Relaxed structures from a DFT study of SiH3SiHSiH3 adsorbed on Si-terminated C54-TiSi2(111) precovered with 10.3 CH3 per nm²

They can include metastable forms and reference structures, such as a clean host or a free molecule. Learned potentials proposed many of the starting structures, and made any amorphous part.

A slab (C14H49Si51Ti24), relaxed in rev-vdW-DF2 with the first 30 atoms held:
138
Lattice="11.8869 0 0 -3.2621 11.4608 0 0 0 27.5" pbc="T T F"
Si 0.07 2.651 6
Si 6.014 2.651 6
Si 2.945 6.471 6
Si 8.889 6.471 6
Si -0.123 10.292 6
Si 5.82 10.292 6
Si 3.042 1.896 6.934
Si 8.986 1.896 6.934
Si -0.026 5.716 6.934
Si 5.917 5.716 6.934
Si 2.849 9.536 6.934
Si 8.792 9.536 6.934
Ti 5.072 0.384 7.256
Ti 11.016 0.384 7.256
Ti 2.004 4.204 7.256
Ti 7.947 4.204 7.256
Ti -1.065 8.024 7.256
Ti 4.879 8.024 7.256
Ti -0.968 3.448 8.19
Ti 4.975 3.448 8.19
Ti 1.907 7.269 8.19
Ti 7.85 7.269 8.19
Ti -1.162 11.089 8.19
Ti 4.782 11.089 8.19
Si 1.062 1.936 8.512
Si 7.005 1.936 8.512
Si 3.937 5.757 8.512
Si 9.88 5.757 8.512
Si 0.868 9.577 8.512
Si 6.812 9.577 8.512
Si 4.027 1.218 9.412
Si 0.948 5.025 9.448
Si 3.772 8.812 9.44
Si 9.947 1.223 9.481
Si 6.935 5.007 9.485
Si -2.167 8.853 9.452
Si 2.939 3.417 9.687
Si 5.789 7.235 9.698
Si -0.16 7.253 9.706
Si 2.7 11.068 9.672
Si 8.66 11.117 9.737
Si 8.933 3.442 9.802
Si 5.998 2.748 10.531
Si -0.232 10.314 10.479
Si 5.686 10.332 10.527
Si 2.807 6.479 10.63
Si -0.016 2.611 10.732
Si 8.75 6.555 10.802
Ti 7.862 1.11 11.015
Ti 2.122 1.136 11.122
Ti -1.053 5.05 11.05
Ti 4.885 4.96 11.133
Ti 1.732 8.786 11.102
Ti 7.681 8.846 11.075
Ti 1.913 4.257 11.788
Ti 4.701 7.983 11.843
Ti -1.161 8.136 11.838
Ti 5.036 0.408 11.867
Ti 10.755 0.374 11.899
Si 3.97 2.709 12.123
Ti 8.086 4.131 12.075
Si 3.723 10.325 12.231
Si -2.351 10.411 12.322
Si 6.717 6.425 12.451
Si 0.638 6.318 12.734
Si 10.735 3.15 12.809
Si 0.041 10.243 12.944
Si 6.112 9.84 13.039
H 1.736 1.637 13.117
Si 6.248 2.547 13.076
Si 9.654 5.977 13.121
Si 8.943 1.736 13.249
C 2.411 2.523 13.29
Si 3.384 5.81 13.259
H 1.738 3.376 13.576
H 2.28 8.163 13.631
H 4.041 8.38 13.735
C 3.211 7.635 13.887
H -1.52 8.47 13.865
H 5.406 0.108 13.995
H 11.271 0.382 13.972
C 3.029 10.883 13.961
C -2.968 11.18 14.01
C 9.645 7.653 14.093
H 8.653 8.11 14.122
H 2.855 2.281 14.293
H 8.182 4.145 14.327
C 6.443 6.587 14.372
H 1.078 0.332 14.478
C -0.292 3.172 14.546
H 2.727 10.004 14.541
H 3.819 11.41 14.498
C 8.912 4.951 14.576
H 5.534 7.159 14.582
H 0.335 2.286 14.698
H 0.328 4.06 14.713
C 0.533 6.531 14.692
H 8.64 10.384 14.714
H 6.297 5.576 14.774
H 4.428 4.164 14.853
H 7.245 7.075 14.932
C 0.018 10.328 14.881
C 5.985 2.471 14.994
C 3.718 4.984 14.954
H 3.23 7.524 14.985
H 0.449 7.585 14.987
C 6.153 9.742 14.969
H 9.716 4.455 15.126
H -0.337 6.004 15.107
H -1.951 7.357 15.112
C 8.954 1.566 15.166
H 4.91 2.326 15.196
H 1.409 6.109 15.2
H 0.097 11.373 15.227
H 2.787 4.543 15.35
H 8.4 5.632 15.258
H 6.906 9.009 15.287
H 0.861 9.765 15.305
H -0.908 9.909 15.297
H 10.855 3.139 15.353
H 5.184 9.414 15.377
H 6.418 10.695 15.435
H 9.965 1.286 15.491
H 6.502 1.636 15.47
H 6.311 3.392 15.501
H 8.279 0.794 15.551
H 8.692 2.506 15.67
H 4.102 5.678 15.716
Si 2.432 1.895 16.922
H 11.344 0.69 17.133
H 1.957 3.241 17.438
H -2.129 10.455 17.354
H 5.077 0.241 17.576
Si 0.805 0.41 17.734
H 5.332 2.572 18.112
Si 4.368 1.426 18.168
H 0.614 0.423 19.222
H 4.137 1.107 19.615

A slab (C14H49Si51Ti24), relaxed in rev-vdW-DF2 with the first 30 atoms held:
138
Lattice="11.8869 0 0 -3.2621 11.4608 0 0 0 27.5" pbc="T T F"
Si 0.07 2.651 6
Si 6.014 2.651 6
Si 2.945 6.471 6
Si 8.889 6.471 6
Si -0.123 10.292 6
Si 5.82 10.292 6
Si 3.042 1.896 6.934
Si 8.986 1.896 6.934
Si -0.026 5.716 6.934
Si 5.917 5.716 6.934
Si 2.849 9.536 6.934
Si 8.792 9.536 6.934
Ti 5.072 0.384 7.256
Ti 11.016 0.384 7.256
Ti 2.004 4.204 7.256
Ti 7.947 4.204 7.256
Ti -1.065 8.024 7.256
Ti 4.879 8.024 7.256
Ti -0.968 3.448 8.19
Ti 4.975 3.448 8.19
Ti 1.907 7.269 8.19
Ti 7.85 7.269 8.19
Ti -1.162 11.089 8.19
Ti 4.782 11.089 8.19
Si 1.062 1.936 8.512
Si 7.005 1.936 8.512
Si 3.937 5.757 8.512
Si 9.88 5.757 8.512
Si 0.868 9.577 8.512
Si 6.812 9.577 8.512
Si 4.027 1.218 9.412
Si 0.948 5.025 9.448
Si 3.772 8.812 9.441
Si 9.947 1.222 9.481
Si 6.934 5.006 9.485
Si -2.167 8.852 9.452
Si 2.939 3.417 9.687
Si 5.789 7.234 9.699
Si -0.16 7.253 9.706
Si 2.699 11.067 9.672
Si 8.661 11.117 9.737
Si 8.933 3.441 9.802
Si 5.998 2.748 10.531
Si -0.232 10.315 10.479
Si 5.685 10.331 10.527
Si 2.807 6.479 10.631
Si -0.016 2.611 10.732
Si 8.75 6.555 10.8
Ti 7.861 1.108 11.015
Ti -1.054 5.05 11.05
Ti 2.122 1.137 11.121
Ti 4.885 4.96 11.134
Ti 1.732 8.786 11.101
Ti 7.682 8.846 11.075
Ti 1.913 4.257 11.788
Ti 4.701 7.982 11.844
Ti -1.161 8.135 11.837
Ti 5.035 0.407 11.867
Ti 10.756 0.372 11.898
Si 3.971 2.709 12.122
Ti 8.086 4.129 12.074
Si 3.722 10.322 12.233
Si -2.349 10.411 12.32
Si 6.717 6.423 12.452
Si 0.641 6.321 12.731
Si 10.735 3.15 12.808
Si 0.043 10.239 12.946
Si 6.113 9.84 13.04
H 1.734 1.637 13.113
Si 6.25 2.545 13.075
Si 9.651 5.976 13.122
Si 8.945 1.733 13.248
C 2.411 2.521 13.288
Si 3.385 5.806 13.262
H 1.74 3.376 13.576
H 2.284 8.155 13.649
H 4.045 8.376 13.74
C 3.217 7.629 13.898
H -1.532 8.473 13.863
H 5.407 0.107 13.998
H 11.274 0.381 13.971
C 3.03 10.884 13.964
C -2.965 11.179 14.008
C 9.635 7.654 14.09
H 8.64 8.108 14.114
H 2.854 2.276 14.29
H 8.189 4.138 14.329
C 6.441 6.577 14.374
H 1.081 0.331 14.478
C -0.29 3.172 14.543
H 2.73 10.004 14.545
H 3.82 11.412 14.5
C 8.915 4.948 14.578
H 5.534 7.15 14.585
H 0.339 2.287 14.694
H 0.329 4.061 14.709
C 0.525 6.54 14.688
H 8.643 10.383 14.712
H 6.291 5.564 14.769
H 4.37 4.117 14.854
H 7.243 7.059 14.939
C 0.02 10.325 14.882
C 5.989 2.471 14.993
C 3.705 4.974 14.957
H 3.246 7.514 14.995
H 0.43 7.594 14.978
C 6.156 9.737 14.969
H 9.721 4.455 15.127
H -0.342 6.006 15.1
H -1.965 7.361 15.111
C 8.962 1.559 15.164
H 4.919 2.303 15.198
H 1.403 6.129 15.202
H 0.096 11.371 15.228
H 8.399 5.625 15.261
H 6.899 8.992 15.284
H 0.866 9.765 15.307
H -0.905 9.904 15.3
H 10.858 3.137 15.352
H 2.757 4.585 15.366
H 5.183 9.421 15.378
H 6.436 10.684 15.438
H 8.289 0.785 15.549
H 9.974 1.278 15.484
H 6.527 1.652 15.476
H 6.294 3.404 15.493
H 8.701 2.498 15.672
H 4.134 5.652 15.709
Si 2.419 1.893 16.918
H 11.341 0.668 17.126
H 1.927 3.24 17.412
H -2.123 10.446 17.375
H 5.071 0.271 17.615
Si 0.8 0.402 17.738
H 5.31 2.616 18.099
Si 4.354 1.464 18.179
H 0.6 0.43 19.224
H 4.122 1.178 19.633

A slab (C14H49Si51Ti24), relaxed in rev-vdW-DF2 with the first 30 atoms held:
138
Lattice="11.8869 0 0 -3.2621 11.4608 0 0 0 27.5" pbc="T T F"
Si 0.07 2.651 6
Si 6.014 2.651 6
Si 2.945 6.471 6
Si 8.889 6.471 6
Si -0.123 10.292 6
Si 5.82 10.292 6
Si 3.042 1.896 6.934
Si 8.986 1.896 6.934
Si -0.026 5.716 6.934
Si 5.917 5.716 6.934
Si 2.849 9.536 6.934
Si 8.792 9.536 6.934
Ti 5.072 0.384 7.256
Ti 11.016 0.384 7.256
Ti 2.004 4.204 7.256
Ti 7.947 4.204 7.256
Ti -1.065 8.024 7.256
Ti 4.879 8.024 7.256
Ti -0.968 3.448 8.19
Ti 4.975 3.448 8.19
Ti 1.907 7.269 8.19
Ti 7.85 7.269 8.19
Ti -1.162 11.089 8.19
Ti 4.782 11.089 8.19
Si 1.062 1.936 8.512
Si 7.005 1.936 8.512
Si 3.937 5.757 8.512
Si 9.88 5.757 8.512
Si 0.868 9.577 8.512
Si 6.812 9.577 8.512
Si 4.027 1.217 9.412
Si 0.948 5.025 9.447
Si 3.771 8.812 9.439
Si 9.946 1.223 9.48
Si 6.934 5.006 9.485
Si -2.167 8.852 9.453
Si 2.94 3.415 9.685
Si 5.791 7.235 9.698
Si -0.161 7.253 9.708
Si 2.699 11.068 9.672
Si 8.661 11.117 9.739
Si 8.931 3.443 9.804
Si 6 2.748 10.537
Si -0.233 10.313 10.478
Si 5.686 10.331 10.525
Si 2.806 6.479 10.627
Si -0.016 2.611 10.732
Si 8.747 6.554 10.817
Ti 7.861 1.107 11.013
Ti -1.052 5.049 11.048
Ti 2.123 1.136 11.124
Ti 4.885 4.962 11.128
Ti 1.732 8.786 11.104
Ti 7.682 8.847 11.075
Ti 1.914 4.255 11.784
Ti 4.699 7.982 11.839
Ti -1.159 8.139 11.842
Ti 5.039 0.411 11.867
Ti 10.749 0.373 11.898
Si 3.974 2.711 12.121
Ti 8.078 4.129 12.078
Si 3.724 10.323 12.223
Si -2.355 10.412 12.326
Si 6.714 6.429 12.45
Si 0.637 6.311 12.737
Si 10.72 3.147 12.798
Si 0.035 10.258 12.947
Si 6.112 9.833 13.037
H 1.735 1.632 13.112
Si 6.246 2.547 13.101
Si 9.674 5.973 13.127
Si 3.384 5.814 13.247
Si 8.932 1.736 13.251
C 2.407 2.521 13.284
H 1.73 3.371 13.57
H 2.277 8.166 13.613
H 4.04 8.38 13.731
C 3.206 7.637 13.875
H -1.491 8.467 13.876
H 5.414 0.102 13.992
H 11.259 0.381 13.971
C 3.033 10.874 13.956
C -2.978 11.183 14.011
C 9.671 7.651 14.101
H 8.68 8.11 14.136
H 2.854 2.286 14.282
H 8.188 4.151 14.331
C 6.453 6.597 14.372
H 1.064 0.338 14.483
C -0.302 3.167 14.526
H 2.727 9.993 14.531
H 3.827 11.394 14.494
C 8.919 4.957 14.579
H 5.538 7.157 14.585
H 0.328 2.283 14.679
H 0.317 4.055 14.692
C 0.552 6.509 14.697
H 8.631 10.387 14.715
H 4.572 4.265 14.818
H 6.323 5.589 14.786
C 3.761 4.984 14.928
H 7.254 7.099 14.92
C 0.018 10.353 14.884
C 5.973 2.449 15.024
H 3.217 7.524 14.972
H 0.491 7.563 15.002
C 6.149 9.741 14.967
H 9.72 4.462 15.134
H -0.321 5.995 15.122
H -1.922 7.349 15.117
C 8.949 1.569 15.168
H 4.895 2.354 15.228
H 1.426 6.066 15.193
H 0.109 11.396 15.234
H 10.85 3.135 15.337
H 2.886 4.414 15.284
H 8.406 5.641 15.258
H 6.915 9.023 15.289
H 0.856 9.778 15.304
H -0.911 9.943 15.304
H 5.186 9.395 15.373
H 6.396 10.699 15.431
H 9.959 1.285 15.492
H 6.454 1.582 15.484
H 6.345 3.345 15.544
H 8.27 0.801 15.554
H 8.692 2.511 15.669
H 4.036 5.693 15.722
Si 2.244 1.931 17.009
H 11.251 0.595 17.208
H -2.198 10.373 17.26
H -0.031 4.096 17.55
H 2.143 5.091 17.732
Si 0.731 0.293 17.751
H 3.516 1.635 17.778
Si 1.364 3.848 18.049
H 0.579 0.188 19.24
H 1.277 3.765 19.544

A slab (C14H49Si51Ti24), relaxed in rev-vdW-DF2 with the first 30 atoms held:
138
Lattice="11.8869 0 0 -3.2621 11.4608 0 0 0 27.5" pbc="T T F"
Si 0.07 2.651 6
Si 6.014 2.651 6
Si 2.945 6.471 6
Si 8.889 6.471 6
Si -0.123 10.292 6
Si 5.82 10.292 6
Si 3.042 1.896 6.934
Si 8.986 1.896 6.934
Si -0.026 5.716 6.934
Si 5.917 5.716 6.934
Si 2.849 9.536 6.934
Si 8.792 9.536 6.934
Ti 5.072 0.384 7.256
Ti 11.016 0.384 7.256
Ti 2.004 4.204 7.256
Ti 7.947 4.204 7.256
Ti -1.065 8.024 7.256
Ti 4.879 8.024 7.256
Ti -0.968 3.448 8.19
Ti 4.975 3.448 8.19
Ti 1.907 7.269 8.19
Ti 7.85 7.269 8.19
Ti -1.162 11.089 8.19
Ti 4.782 11.089 8.19
Si 1.062 1.936 8.512
Si 7.005 1.936 8.512
Si 3.937 5.757 8.512
Si 9.88 5.757 8.512
Si 0.868 9.577 8.512
Si 6.812 9.577 8.512
Si 4.027 1.217 9.413
Si 0.949 5.025 9.448
Si 3.771 8.812 9.44
Si 9.946 1.222 9.48
Si 6.936 5.005 9.485
Si -2.168 8.852 9.453
Si 2.94 3.415 9.685
Si 5.791 7.234 9.698
Si -0.16 7.252 9.707
Si 2.699 11.068 9.673
Si 8.661 11.117 9.738
Si 8.932 3.441 9.803
Si 6.001 2.749 10.534
Si -0.233 10.313 10.478
Si 5.685 10.33 10.525
Si 2.806 6.479 10.628
Si -0.014 2.61 10.732
Si 8.749 6.554 10.815
Ti 7.862 1.108 11.015
Ti -1.052 5.047 11.048
Ti 2.123 1.135 11.125
Ti 4.885 4.961 11.128
Ti 1.732 8.786 11.105
Ti 7.681 8.846 11.075
Ti 1.917 4.254 11.786
Ti 4.701 7.984 11.84
Ti -1.158 8.137 11.839
Ti 5.038 0.408 11.869
Ti 10.752 0.37 11.898
Si 3.977 2.71 12.123
Ti 8.088 4.129 12.077
Si 3.724 10.324 12.231
Si -2.353 10.408 12.325
Si 6.716 6.425 12.45
Si 0.641 6.312 12.734
Si 10.729 3.146 12.8
Si 0.037 10.248 12.947
Si 6.112 9.834 13.038
H 1.751 1.629 13.124
Si 6.258 2.54 13.083
Si 9.676 5.971 13.127
Si 3.392 5.814 13.248
Si 8.943 1.73 13.254
C 2.418 2.522 13.289
H 1.738 3.371 13.572
H 2.282 8.164 13.619
H 4.045 8.38 13.732
C 3.213 7.635 13.878
H -1.497 8.466 13.871
H 5.412 0.106 13.998
H 11.264 0.378 13.97
C 3.03 10.876 13.963
C -2.974 11.18 14.012
C 9.67 7.647 14.099
H 8.676 8.102 14.135
H 2.867 2.295 14.295
H 8.201 4.142 14.335
C 6.455 6.586 14.372
H 1.069 0.333 14.482
C -0.291 3.166 14.529
H 2.723 9.996 14.54
H 3.822 11.397 14.504
C 8.927 4.954 14.582
H 5.542 7.15 14.586
H 0.331 2.276 14.681
H 0.335 4.05 14.692
C 0.552 6.511 14.694
H 8.635 10.384 14.716
H 4.534 4.23 14.826
H 6.32 5.577 14.781
C 3.755 4.985 14.933
H 7.257 7.082 14.923
C 0.015 10.338 14.885
C 5.998 2.464 15.003
H 3.227 7.522 14.975
H 0.482 7.565 14.997
C 6.149 9.733 14.968
H 9.732 4.466 15.137
H -0.316 5.99 15.118
H -1.92 7.347 15.115
C 8.967 1.561 15.173
H 4.919 2.353 15.207
H 1.43 6.077 15.191
H 0.135 11.379 15.23
H 10.862 3.143 15.341
H 2.86 4.452 15.299
H 8.41 5.635 15.259
H 6.905 9.002 15.285
H 0.841 9.748 15.308
H -0.924 9.952 15.306
H 5.181 9.399 15.374
H 6.407 10.687 15.434
H 9.979 1.275 15.49
H 6.491 1.61 15.474
H 6.354 3.371 15.515
H 8.286 0.796 15.562
H 8.714 2.505 15.677
H 4.065 5.688 15.719
Si 2.448 1.908 16.916
H 1.431 0.796 17.1
H 5.085 0.148 17.443
H 0.271 4.209 17.456
Si 4.339 1.25 18.141
Si 1.545 3.727 18.09
H 2.497 4.885 18.057
H 5.286 2.407 18.242
H 4.068 0.771 19.536
H 1.229 3.458 19.531

A slab (C14H49Si51Ti24), relaxed in rev-vdW-DF2 with the first 30 atoms held:
138
Lattice="11.8869 0 0 -3.2621 11.4608 0 0 0 27.5" pbc="T T F"
Si 0.07 2.651 6
Si 6.014 2.651 6
Si 2.945 6.471 6
Si 8.889 6.471 6
Si -0.123 10.292 6
Si 5.82 10.292 6
Si 3.042 1.896 6.934
Si 8.986 1.896 6.934
Si -0.026 5.716 6.934
Si 5.917 5.716 6.934
Si 2.849 9.536 6.934
Si 8.792 9.536 6.934
Ti 5.072 0.384 7.256
Ti 11.016 0.384 7.256
Ti 2.004 4.204 7.256
Ti 7.947 4.204 7.256
Ti -1.065 8.024 7.256
Ti 4.879 8.024 7.256
Ti -0.968 3.448 8.19
Ti 4.975 3.448 8.19
Ti 1.907 7.269 8.19
Ti 7.85 7.269 8.19
Ti -1.162 11.089 8.19
Ti 4.782 11.089 8.19
Si 1.062 1.936 8.512
Si 7.005 1.936 8.512
Si 3.937 5.757 8.512
Si 9.88 5.757 8.512
Si 0.868 9.577 8.512
Si 6.812 9.577 8.512
Si 4.04 1.21 9.407
Si 0.934 5.032 9.426
Si 6.9 5.005 9.439
Si 3.789 8.843 9.435
Si 9.925 1.259 9.474
Si -2.167 8.869 9.481
Si 2.911 3.406 9.65
Si -0.18 7.269 9.724
Si 5.764 7.281 9.696
Si 2.723 11.096 9.685
Si 8.656 11.147 9.748
Si 8.956 3.471 9.82
Si 5.947 2.695 10.534
Si -0.2 10.344 10.504
Si 5.774 10.385 10.499
Si 2.808 6.534 10.638
Si -0.009 2.633 10.695
Si 8.828 6.514 10.703
Ti 4.797 4.979 11.021
Ti 2.104 1.173 11.088
Ti -1.012 5.012 11.093
Ti 1.748 8.819 11.063
Ti 7.936 1.154 11.19
Ti 7.789 8.863 11.189
Ti 1.926 4.235 11.766
Ti 5.039 0.404 11.87
Ti 10.774 0.544 11.919
Ti 7.668 4.098 11.87
Si 3.98 2.67 12.029
Ti 4.737 7.919 11.992
Si 6.744 6.476 12.086
Ti -1.126 8.117 12.055
Si 0.836 6.479 12.243
Si 3.699 10.28 12.196
Si -2.342 10.586 12.313
Si -0.615 3.109 13.017
Si 5.995 10.161 12.991
Si -0.087 10.421 13.045
H 1.755 1.577 13.055
H 7.84 8.558 13.124
C 2.436 2.47 13.189
C 8.922 8.236 13.25
Si 9.069 2.197 13.3
H 5.381 4.612 13.331
Si 9.56 4.731 13.304
Si 3.244 5.73 13.356
Si 6.167 2.143 13.479
H 1.783 3.331 13.504
H 8.887 7.155 13.455
H 3.506 8.403 13.484
H 7.195 4.604 13.655
C 6.211 4.024 13.76
H 11.106 0.469 13.932
C 6.235 6.984 13.908
C 2.884 10.643 13.908
H 2.054 11.389 13.93
H 5.577 7.871 13.993
C -3.104 11.31 13.975
H 2.955 2.258 14.133
C 3.239 7.491 14.08
H 9.164 8.742 14.191
H 2.209 7.751 14.355
H 2.445 9.753 14.374
H 0.886 0.502 14.464
H 5.751 6.183 14.466
H 7.125 7.302 14.463
H 3.654 11.062 14.564
H 8.525 10.507 14.673
C 0.084 3.204 14.818
H 6.115 4.134 14.849
H 3.886 3.81 14.938
H 0.604 4.162 14.947
C 6.047 9.96 14.929
C -0.147 11.046 14.901
H 3.018 0.678 14.961
C 3.527 4.838 15.043
H 3.843 7.509 14.998
Si -0.234 7.681 14.97
H 0.764 2.394 15.111
C 9.378 5.243 15.138
C 9.012 1.806 15.187
H 9.077 6.297 15.207
H 0.811 8.737 15.248
H 6.833 9.252 15.223
H 5.09 9.57 15.309
H 8.282 1.031 15.434
C 5.931 1.822 15.398
H -1.007 10.608 15.424
H 6.261 10.904 15.436
H 9.998 1.453 15.522
H -0.758 3.196 15.519
H 0.753 10.761 15.455
H 4.885 2.126 15.584
H 8.569 4.658 15.604
H 2.564 4.795 15.572
H 10.286 5.115 15.74
H 4.222 5.381 15.703
H 6.043 0.811 15.797
H 8.768 2.693 15.787
H 6.564 2.494 15.992
H 8.921 9.224 16.224
Si -1.762 8.436 16.669
Si 0.798 6.504 16.789
H 2.274 6.749 16.82
H 0.591 5.03 16.966
H 9.558 7.287 17.444
H -1.041 9.326 17.632
H 0.283 7.118 18.057
